Calculations on Ni2GaAl in P4/mmm with PET-OMAD-S (machine-learned potential) yield a mean atomic volume of 11.8 Å³/atom.